We ran r²SCAN+rVV10 on a substrate-free Hf₀.₅Zr₀.₅O₂ film 5 cation layers thick, cut parallel to the (101) plane of the tetragonal P42/nmc crystal (cations ordered in alternating Hf and Zr planes, 4 HF added to each face of the 45 Å² surface cell, Miller indices for a 3.6 × 3.6 × 5.2 Å cell) (remark: not checked against measurements; it may have no barrier to the lower form; sensitive to the arrangement of H; only metastable) and found that its avg. F bond length (F CN = 3, higher-E_vac side) is 2.31 Å and its average Bader charge of F bonded to 3 cations at the surface with the higher vacuum level is -0.78 e.